Task: estimate the r2SCAN+rVV10 with HSE06 band edges result for Ir on the W site (IrW) in tungstenite (WS2) [P6_3/mmc].
Answer: maximum stable charge state, q_max 1 e and lowest stable charge state -1 e

Q: What does DD-RSH-CAM give for a Cl interstitial defect (Cl_i) in c-BP (remark: a lower state may be missing; this method missed its lab check)?
A: The maximum stable charge state, q_max is 1 e.

Task: estimate the DD-RSH-CAM result for a substitutional Al dopant (AlC) in diamond (C) (remark: this method missed its lab check).
Answer: maximum stable charge state, q_max 1 e and lowest stable charge state -1 e

Q: What does r2SCAN with HSE06 band edges give for B on O's site in anatase TiO2 [I41/amd]?
A: The maximum stable charge state, q_max is 5 e and the lowest stable charge state is 0.00 e.

Q: What does DFT-HSE06 give for N on the Se site (NSe) in 2H-MoSe2 (remark: not checked against measurements)?
A: The maximum stable charge state, q_max is 0.00 e and the lowest stable charge state is -1 e.

Q: What does DD-RSH-CAM give for a C interstitial defect (C_i) in ordered Ga0.125Al0.875N [Cm] (ordered phase of the alloy) (remark: a lower state may be missing; this method missed its lab check)?
A: The maximum stable charge state, q_max is 4 e and the lowest stable charge state is -2 e.

Task: estimate the DD-RSH-CAM result for Se on the N site (SeN) in α-Si3N4 [P31c] (Wyckoff 6c, CN = 3 (Si), d_avg = 1.73 Å) (remark: this method missed its lab check).
Answer: maximum stable charge state, q_max 1 e

Task: estimate the r2SCAN+rVV10 with HSE06 band edges result for Li on the B site (LiB) in hexagonal BN.
Answer: maximum stable charge state, q_max 0.00 e and lowest stable charge state -2 e

Task: estimate the r2SCAN with HSE06 band edges result for P on Ge's site in zinc-blende GeSi [F-43m] (remark: a further charge may be stable; this method missed its lab check).
Answer: maximum stable charge state, q_max 1 e and lowest stable charge state 0.00 e

Q: What does r2SCAN with HSE06 band edges give for Ge on the Si site (GeSi) in zircon-type HfSiO4?
A: The maximum stable charge state, q_max is 0.00 e and the lowest stable charge state is -2 e.

Q: What does DD-RSH-CAM give for B on the Hf site (BHf) in m-HfO2 (remark: this method missed its lab check)?
A: The maximum stable charge state, q_max is 3 e and the lowest stable charge state is -1 e.

Q: What does r2SCAN with HSE06 band edges give for Ti on Si's site in Si2ON2 [Cmc21] (remark: this method missed its lab check)?
A: The maximum stable charge state, q_max is 0.00 e and the lowest stable charge state is -3 e.

Task: estimate the r2SCAN with HSE06 band edges result for B on the Zr site (BZr) in ferroelectric orthorhombic ZrO2 (remark: the carriers may be the host's own; a charge may not be stable; this method missed its lab check).
Answer: maximum stable charge state, q_max 3 e

Q: What does DFT-HSE06 give for Sb on the Sn site (SbSn) in alpha-SnO (remark: a further charge may be stable; this method missed its lab check)?
A: The maximum stable charge state, q_max is 1 e and the lowest stable charge state is 0.00 e.

Task: estimate the DD-RSH-CAM result for Na on Si's site in 3C-SiC [F-43m] (remark: a further charge may be stable).
Answer: maximum stable charge state, q_max 0.00 e and lowest stable charge state -2 e

Task: estimate the DFT-HSE06 result for Rh on the La site (RhLa) in hexagonal La2O3 (remark: a charge may not be stable; the carriers may be the host's own; a further charge may be stable).
Answer: maximum stable charge state, q_max 6 e

Task: estimate the DFT-HSE06 result for C on the F site (CF) in rhombohedral YOF [R-3m] (remark: a further charge may be stable).
Answer: maximum stable charge state, q_max 5 e and lowest stable charge state -3 e

Task: estimate the r2SCAN with HSE06 band edges result for Sb on the Al site (SbAl) in CuAu-ordered Ga0.5Al0.5As [P-4m2] (ordered phase of the alloy).
Answer: maximum stable charge state, q_max 2 e and lowest stable charge state 0.00 e

Q: What does r2SCAN with HSE06 band edges give for Li on Zn's site in zinc-blende ZnSe [F-43m] (remark: this method missed its lab check)?
A: The maximum stable charge state, q_max is 0.00 e and the lowest stable charge state is -1 e.

Task: estimate the DFT-HSE06 result for a Ti interstitial defect (Ti_i) in ferroelectric LiTaO3 [R3c] (remark: a lower state may be missing; the guest may have taken a host atom's site; a further charge may be stable; this method missed its lab check).
Answer: maximum stable charge state, q_max 4 e and lowest stable charge state 0.00 e

Task: estimate the r2SCAN with HSE06 band edges result for interstitial Cl in Al7BN8 [Cm] (an ordered alloy) (remark: a lower state may be missing; the guest may have taken a host atom's site).
Answer: maximum stable charge state, q_max 3 e

Q: What does r2SCAN with HSE06 band edges give for P on Zr's site in HfZrO4 [P21] (an ordered alloy) (remark: this method missed its lab check)?
A: The maximum stable charge state, q_max is 1 e and the lowest stable charge state is -1 e.

Q: What does DFT-HSE06 give for Se on the O site (SeO) in MgO (magnesium oxide) (remark: a further charge may be stable; the carriers may be the host's own; a charge may not be stable)?
A: The maximum stable charge state, q_max is 4 e.

Task: estimate the DFT-HSE06 result for Rh on the Ga site (RhGa) in β-Ga2O3 [C2/m] (Wyckoff position 4i, 6-fold coordinated by O, average bond length 2.00 Å) (remark: the carriers may be the host's own; a charge may not be stable).
Answer: maximum stable charge state, q_max 2 e